formula	space group	case	method	remark	result
gas-phase dissociative ionization e⁻ + AlMe(SiMe3) → Al(SiMe3)⁺ + CH3 + 2 e⁻	-	-	B2GP-PLYP-D3(BJ)//ωB97X-D3(BJ)	not checked against measurements	thermochemical onset at 0 K 8.61 eV
GaN(0001) surface with 3/4 ML OH and 1/4 ML H<sub>2</sub>O atop Ga, after substitution of F for 8.6 OH per nm²	-	1.05 nm^2 surface supercell	rev-vdW-DF2//r2SCAN+rVV10	the polar slab has an unscreened field; the starting surface has a lower form	change in vacuum level on surface modification, aligned to the potential in the slab interior 1.68 eV
Co_5/CH<sub>3</sub>–Si(111) (one CH<sub>3</sub> on each top-layer Si atom)	-	most stable configuration found, no reaction with the surface	rev-vdW-DF2	the same calculation in r2SCAN+rVV10 missed its lab check; may include a change of the surface itself; an atom lies within the surface; rests on an intact structure that is metastable against reacting with the surface	excess energy per atom relative to the bulk metal 2.03 eV; binding energy per atom relative to free atoms (positive = bound) 3.14 eV; energy required to break up into separate 3- and 2-atom clusters on the surface -3.22 eV
the gas-phase reaction CoI2 + SiH4 → CoHI + SiH3I	-	-	ωB97M(2)//PBE0-D3(BJ)	not checked against measurements; spin-orbit coupling is treated only roughly	reaction enthalpy at 298 K 115.4 kJ mol⁻¹
monoclinic WAl<sub>4</sub> intermetallic	No. 8	geometry optimized at the r²SCAN level, axis convention c < a < b	LAK + Boltzmann transport with a constant mean free path	the same calculation in r2SCAN missed its lab check; the mean Hall coefficient's sign depends on the scattering that is assumed; so anisotropic that a polycrystal's value can lie far from the mean	directional mean of the ordinary Hall coefficient for ω<sub>cτ</sub> ≪ 1 at 295 K (R<sub>H</sub> < 0 for electrons) 3.98 ×10⁻¹⁰ m³/C
amorphous InZnO_x (In/Zn = 1/5)	-	In atom (bonded to 7 O; to 6 O without the defect; 2.63 Å from the defect) at interstitial H (charge -1; as a hydroxyl; nearest metals Zn at 2.4 Å, Zn at 2.5 Å, Zn at 2.5 Å, Zn at 2.5 Å and Zn at 2.6 Å)	LAK on r2SCAN geometries	such values missed their lab check, which had only other elements; a learned potential made the glass; it may ionize in a larger cell; metals trap two of the electrons, and in HSE06 such forms are almost never as stable as charge +1; the sign means little, as η is near 1	C_Q (e²qQ/h) of ¹¹⁵In -118 MHz
CNH* → CN* + H* on Si/Ti-terminated Ti<sub>5</sub>Si<sub>3</sub>(0001)	-	-	RPBE//rev-vdW-DF2	not checked against measurements; its magnetic state may differ from rev-vdW-DF2's; the program warned about an electronic state	reaction energy with each species adsorbed separately -1.11 eV
H<sub>2</sub>O<sub>2</sub>-induced Ge–Ge bond oxidation in a GeH<sub>2</sub>F-GeH<sub>3</sub> cluster modeling elemental Ge under aqueous conditions	-	3 more waters included explicitly, 1 mol dm⁻³ etchant, oxidation proceeds stepwise	PBE0-D3(BJ)/SMD//B3LYP-D4	this method missed its lab check	ΔG of the reactant complex vs. separated reactants (25 °C) 27.2 kJ mol⁻¹; Gibbs free energy change for forming the intermediate adduct from the separated reactants at 25 °C 66.8 kJ mol⁻¹; Gibbs energy of the second transition state relative to the separated reactants (2 Ge-O bonds form, Ge-Ge breaks and O-O breaks, 25 °C) 117.4 kJ/mol; Gibbs free energy of the product complex relative to the separated reactants at 25 °C -329.9 kJ mol⁻¹